First-principles data

We ran r2SCAN+rVV10 on the etch step (*O)2Si(OH)2 + COF2(g) → (*O)2SiF(OH) + COF(OH)(g) (COF2 replacing OH) on α-quartz SiO2(0001) with 9.7 geminal silanols per nm² (1.44 nm² cell) and found that its Bader charge of the reacting Si atom at the transition state is 3.35 e, its Bader charge of the reacting O atom at the transition state is -1.31 e, its Bader charge of the reacting C atom at the transition state is 2.33 e and its Bader charge of the reacting F atom at the transition state is -0.68 e.